The (010) surface of Pt3Se4Te2 (C2/m) (3.9 Å film) was studied in r2SCAN+rVV10 (remark: doubtful: it includes the strain energy of another functional's geometry), where its surface energy σ equals 0.63 J m⁻². Within PET-OMAD-S (machine-learned potential), Cs2SnCl3I3 (Fmm2) is found to have a cell volume per atom of 37.8 Å^3/atom. Within PBEsol, the (11-20) surface of B2AsSb (R3m) (8.9 Å film) is found to have a surface energy σ of 1.37 J m⁻². Within PBEsol, a neutral Va_Ge center (next to 1 Ge and 3 Si) in SiGe (P-3m1, no. 164) (biaxially strained by -1.2% in the (0001) plane, cell of 32 atoms) is found to have an average outward relaxation of the first-neighbor shell around the defect of -0.286 Å and a maximum host-atom displacement of 0.644 Å. Within PBEsol, zinc blende AlAs is found to have a calculated band gap of 1.34 eV. In experiments on it, the band gap is 2.16 eV (cubic, indirect). Within HSE06@PBE, a nanosheet of MoSTe (R3m, no. 160) (1 monolayer) is found to have a calculated band gap of 1.68 eV. N substituting for O (next to 2 Ta) in TaNbO5 (Pmn21) (10% N) was studied in LDA, where its calculated largest gap near EF equals 0.604 eV and its calculated gap between the highest occupied and lowest unoccupied levels equals 0.000 eV. The (100) facet of Mg5S4Te (I-4m2, no. 119) (4.1 Å thick) was studied in r2SCAN+rVV10 (remark: doubtful: it includes the strain energy of another functional's geometry), where its surface energy σ equals 0.56 J m⁻². Ni3Zn2Al (P4/mmm) was studied in LDA, where its mean density of states in a window of roughly ±0.4 eV centred on EF equals 0.467 states/eV per atom. GaGe2SbTe5 (P3m1) was studied in rev-vdW-DF2, where its cell length a equals 4.195 Å and its length of lattice vector c equals 16.77 Å. Within PBE, a neutral Va_Sb center in Na4RuPtSb4 (P-1, no. 2) (30-atom cell, chemical potentials of the pure elements) is found to have an E_form of 1.29 eV. In2GaAlSb3As (Pmm2, no. 25) was studied in PBEsol, where its cell volume per atom equals 30.1 Å^3/atom. Within PBE, a neutral Te-on-S antisite (site 2 of 2) in Pb4S2SeTe (R3m) (32-atom cell, from the pure elements) is found to have an E_form of 0.51 eV. Within LDA, the (001) facet of B1 MgO (6.3 Å thick) is found to have a surface energy σ of 1.28 J m⁻². Experiment gives the (001) surface of MgO (Fm-3m) a surface energy of 1.2 J/m² ((001) face, extrapolated to 0 K). Within PBE, the (100) surface of TiCuAl2 (Pmn21) (4.1 Å film) is found to have a mean density of states in a window of roughly ±0.2 eV centred on EF of 0.889 states/eV per atom. Within r2SCAN+SOC, HgZn4SeS2Te2 (R3m, no. 160) (remark: doubtful: it includes the strain energy of another functional's geometry) is found to have a mixing enthalpy with respect to R3m HgZn4Se3Te2 and R3m HgZn4S3Te2 of 4.057 meV atom⁻¹.